Within r2SCAN+rVV10, a Pbcn ZrO₂ (011) slab in vacuum (3 cation layers) (Miller indices referred to a 5.0 × 5.6 × 5.2 Å cell, clean surface) (remark: not checked against measurements; the Pbcn crystal isn't quite a minimum; the film left that phase as it relaxed, and what it became depends on the search) is found to have a mean interplanar spacing of cation planes 1 and 2 over both film surfaces, indexed from each surface inwards of 1.607 angstrom.